DFT results

Within r2SCAN, with independent particles, Ga5InCo6 (P-3m1) (gap: HSE06) is found to have a thickness for an optical density of 3 at 193 nm of 33 nm, a film's refractive index n at 193 nm of 2.43 and a film's extinction coefficient k at 193 nm of 3.07. The (001) surface of Ge5Te6 (C2/m) was studied in r²SCAN, where its surface energy equals 0.10 J/m2. Within r²SCAN, IrNiZr (P63/mmc) is found to have a root-mean-square Fermi velocity of 4.61 10⁵ m/s, a plasma frequency along a of 4.15 eV, a plasma frequency along b of 4.15 eV and a plasma frequency along c of 4.90 eV. NaBaBO3 (C2/m) was studied in the Bethe-Salpeter equation for an X-ray absorption spectrum (on r2SCAN's bands), where its cross-section at the first peak of the B K edge by the Bethe-Salpeter equation equals 7.20 Mb.